HISS predicts that a (10-11)-oriented rhombohedral Co₂Sb₃ surface in R-3c (d_slab = 10.5 Å) (remark: doubtful: it includes the strain energy of another functional's geometry) has a surface energy of 1.41 J/m2. r2SCAN+SOC predicts that Ge substituting for Sb (4-fold site) in Ca2IrNi4Sb3 in C222 (1 in 9) has a density of states within about 0.4 eV of the Fermi level of 0.787 states/eV per atom. r2SCAN predicts that monoclinic TaNbAl₂F₁₀ in C2/m has a density of 5.005 g/cm³, a mean distance to the nearest neighbour of 1.844 Å, a lattice constant a of 9.039 Å, a lattice constant b of 6.399 Å, a lattice constant c of 7.182 Å and a β of the conventional cell of 124.2 °. HLE17 predicts that tetragonal Hf₂Rh₂Au in P4/mbm (remark: doubtful) has a density of states within about 0.2 eV of the Fermi level of 0.835 states/eV per atom. BLYP gives rhombohedral Ta₅Nb₃C₈ in R-3m a density of states within about 0.4 eV of the Fermi level of 0.349 states/eV per atom. mBEEF predicts that the (110) surface of Pb3Se2Te in P2/m (3.8 Å film) has a calculated band gap of 0.51 eV. MACE-MPA-0 (machine-learned potential) gives As substituting for Se (site 3 of 7) in Nb2W2Se7Te in P1 (1 in 14) (remark: doubtful: it includes the strain energy of another functional's geometry) a substitution energy of 1.33 eV. DD-r2SCANH gives a bromine substitutional on selenium (site 1 of 2) in triclinic MgGaAlSe₂Te₂ in P1 (sublattice concentration 1/10) a calculated gap between filled and empty levels of 1.402 eV, a net spin moment of the cell of 1 μB and a largest spin moment on one atom of 0.262 μB. PBEsol gives a sulfur substitutional on oxygen (2-fold site) in tetragonal MnHfAs₂O₈ in I-4m2 (sublattice concentration 1/24) (remark: not the ground state) a net spin moment of the cell of 15 μB and a largest spin moment on one atom of 4.339 μB. PBEsol gives a (100)-oriented tetragonal VHfTaC₃ surface in I4mm (d_slab = 6.3 Å) a work function of 4.17 eV. PBEsol predicts that monoclinic FePdSb₄ in P2₁/c has an elastic Debye temperature of 245.3 K. r2SCAN predicts that a (110)-oriented tetragonal Ta₃W₅ surface in P4/mmm (d_slab = 11.3 Å) has a calculated band gap of 0.00 eV. rVV10 gives a (110)-oriented cubic Rb₂PtH₆ surface in Fm-3m (d_slab = 6.0 Å) an ionization energy of 5.49 eV. PBEsol gives a (110)-oriented orthorhombic LaAu₂ surface in Imma (d_slab = 3.9 Å) a calculated band gap of 0.00 eV. PBEsol predicts that hexagonal YNbN₂ in P6₃/mmc (remark: without LO-TO splitting) has a highest zone-center phonon frequency of 664 cm-1. MACE-MPA-0 (machine-learned potential) gives neutral rhodium on the tungsten site (site 3 of 3) in orthorhombic W₃Rh₅ in Amm2 (Rh-rich environment, 32 atoms per supercell) a formation energy of -0.34 eV. r2SCAN gives orthorhombic BaSrSn₄O₆ in Amm2 (remark: doubtful: the cell and its end members may not have kept one structure) an energy of mixing from BaSn2O3 and SrSn2O3 in the Cmcm structure of -2.813 meV/atom. HSE06 gives hexagonal AuCoO₂ in P6₃/mmc a calculated widest gap near the Fermi level of 1.507 eV and a calculated gap between filled and empty levels of 1.507 eV. PBEsol predicts that WMo2Si6 in Fmmm has a density of states within about 0.2 eV of the Fermi level of 0.079 states/eV per atom, a shear modulus (Hill average) of 194.5 GPa, a Young's modulus (Hill average) of 452.5 GPa, a Poisson's ratio (Hill average) of 0.163, a longitudinal speed of sound in a polycrystal of 8.001 km/s and a transverse speed of sound in a polycrystal of 5.075 km/s. SevenNet-0 (machine-learned potential) predicts that tetragonal Pt₃RhNi₂Al₆ in I4mm has a formation energy of -0.89 eV/atom. rVV10 predicts that orthorhombic CuBi in Pmma has a formation energy of 0.08 eV/atom. BEEF-vdW predicts that a tellurium substitutional on selenium (2-fold site) in a sheet of WSnS₂Se₂ (Te doping level: 25%) has a density of states within about 0.4 eV of the Fermi level of 0.412 states/eV per atom. rVV10 predicts that monoclinic La₃Y₂Se₆ in C2/m (remark: doubtful: it relaxed to a cell whose proportions differ from the given one's by over 8%) has a density of states within about 0.4 eV of the Fermi level of 0.379 states/eV per atom. WC predicts that Ga substituting for Sn in Cd3ZnSn2O8 in Imm2 (1 in 4) (remark: doubtful: the run may have ended in a false, metastable or unconverged electronic or spin state) has a net spin moment of the cell of 0.004 μB and a largest spin moment on one atom of 0.001 μB.